First-principles data

We ran r2SCAN+rVV10 on P at the Te position (P$_\text{Te}$) (next to 3 Ti) in TiHfSe$_{2}$Te$_{2}$ in P3m1 (1-in-8 replacement) (remark: doubtful: it includes the strain energy of another functional's geometry) and found that its substitution energy is 1.03 eV.

We ran r²SCAN on O at the F position (O$_\text{F}$) in CaF$_{2}$ in Fm$\bar{3}$m (1-in-32 replacement) and found that its substitution energy is 4.96 eV.

We ran r²SCAN on Y at the Zr position (Y$_\text{Zr}$) in NbZrO$_{4}$ in P$\bar{4}$m2 (1-in-4 replacement) and found that its substitution energy is -1.51 eV.

We ran GGA-PBE on Nb at the Ta position (Nb$_\text{Ta}$) in TaAu$_{3}$S$_{2}$Te$_{2}$ in Cmm2 (-0.8% biaxial strain in the (010) plane (indexed on the ordered cell), 1 in 4) (remark: doubtful: it includes the strain energy of another functional's geometry) and found that its substitution energy is -0.12 eV.

We ran PET-OMat-S (machine-learned potential) on C at the N position (C$_\text{N}$) (next to 6 Ti) in CrTi$_{3}$N$_{4}$ in P4/mmm (1-in-16 replacement) and found that its substitution energy is 1.64 eV.

When Bi at the Se position (Bi$_\text{Se}$) (next to 3 Mo) in Mo$_{3}$WS$_{5}$Se$_{3}$ in Pm (1-in-6 replacement) is calculated with PET-OMat-S+D3(BJ) (machine-learned potential), the substitution energy is 1.56 eV.

When Ir at the Ta position (Ir$_\text{Ta}$) in TaLuO$_{4}$ in P2/c (1-in-4 replacement) is calculated with GGA-PBE, the substitution energy is 8.84 eV.

We ran PET-OMat-S (machine-learned potential) on Zn substituting for Cu in chalcopyrite CuAlS2 in I-42d (1 in 8) and found that its substitution energy is 0.29 eV.

We ran SevenNet-l3i5+D3(BJ) (machine-learned potential) on Ba at the Lu position (Ba$_\text{Lu}$) in Sc$_{2}$LuN$_{3}$ in C2/m (1-in-5 replacement) and found that its substitution energy is 6.70 eV.

We ran vdW-DF-cx on As at the Sn position (As$_\text{Sn}$) (next to 3 Ge and 1 Sn) in Sn$_{3}$Ge$_{2}$Si in P3m1 (1-in-12 replacement) (remark: doubtful: it includes the strain energy of another functional's geometry) and found that its substitution energy is 0.51 eV.

When Bi substituting for Mo (next to 6 Se) in MoSSe in P-6m2 (1 in 8) is calculated with MACE-MPA-0 (machine-learned potential) (remark: doubtful: it includes the strain energy of another functional's geometry), the substitution energy is 5.14 eV.

When Zn at the Cd position (Zn$_\text{Cd}$) in CdLi$_{2}$GeSe$_{4}$ in I$\bar{4}$2m (1-in-5 replacement) is calculated with r²SCAN, the substitution energy is 0.01 eV.